First-principles data

Ta-V-Cu compound TaVCu (space group Cmmm)
functional: PET-OMAD-S (machine-learned potential)
volume per atom: 14 Å^3/atom

(001) Cl2 F2 Fr2 Hg1 surface (space group I4/mmm), 8.0 Å film
functional: HISS
theoretical energy gap: 4.7 eV

zirconium titanium tantalum germanide (ZrTi$_{2}$TaGe$_{2}$) (space group P4mm)
functional: HSE06
volume per atom: 17 Å^3/atom

iron germanide (Fe$_{13}$Ge$_{3}$) (space group Pm-3m)
functional: r²SCAN
electronic density of states near the Fermi level (within about 0.4 eV): 0.648 states/eV per atom
spin polarization near E$_{F}$: -44.86 %
maximum local spin moment: 2.813 μB

MgCu5O8 (space group I-4m2), Au substituting for Cu (4-fold site), 1 in 10
functional: N12
remark: not the ground state
electronic density of states near the Fermi level (within about 0.4 eV): 1.068 states/eV per atom
M$_{tot}$ per cell: 0.004 μB
maximum local spin moment: 0.002 μB

β-diniobium carbide (space group P-31m), La substituting for Nb (LaNb), 1 in 18
functional: r2SCAN+SOC
electronic density of states near the Fermi level (within about 0.4 eV): 0.535 states/eV per atom

Pd6Ag5Sn (space group P2/m), neutral Pd vacancy (next to 6 Ag, 4 Pd and 2 Sn), 24-atom cell, from the pure elements
functional: PET-OMat-S (machine-learned potential)
formation enthalpy: 1.0 eV

lithium calcium antimonide (Li$_{4}$CaSb$_{2}$) (space group R-3m), (11-20) slab, 9.3 Å film
functional: TASK
electron affinity (EA): 1.9 eV

Pb5SSe2Te2 (space group Immm)
functional: vdW-DF2
remark: doubtful: it includes the strain energy of another functional's geometry
E$_{form}$: -0.5 eV atom⁻¹

V-Mo compound V$_{6}$Mo (space group C2/m), (100) slab, 8.9 Å film
functional: LDA
electronic density of states near the Fermi level (within about 0.2 eV): 1.395 states/eV per atom

Ca1 S1 Se1 Y1 (space group R3m), neutral Y self-interstitial ($\mathrm{Y_{i}}$), 28-atom cell, from the pure elements
functional: PET-OMat-S (machine-learned potential)
formation enthalpy: 5.3 eV

K2Li2SnTe4, (110) film, about 9 Å thick (on the ordered crystal's own axes)
functional: PBEsol
unit-cell parameter a: 7.396 Å
b-axis lattice constant: 8.638 Å
mean NN distance: 2.900 Å
geometric thickness (center to center of the outermost atoms): 7.787 Å

Mo-Ru-Ni compound MoRu$_{4}$Ni$_{3}$ (space group Pmm2)
functional: r²SCAN
electronic density of states near the Fermi level (within about 0.4 eV): 1.118 states/eV per atom

lead osmium oxide (PbOsO$_{3}$) (space group I4$_{1}$/amd), neutral Pb vacancy defect (VPb), 40-atom cell
functional: BEEF-vdW
electronic density of states near the Fermi level (within about 0.4 eV): 0.580 states/eV per atom

(11-20) Sb4 Te3 surface (space group R-3m), 8.6 Å film
functional: HSE06
electron affinity (EA): 4.4 eV

(101) ordered Hf$_{0.5}$Ti$_{1.5}$Mn surface (space group P4/mmm), 5.7 Å film
functional: r²SCAN
remark: doubtful
magnetization M: 0.3 μB/atom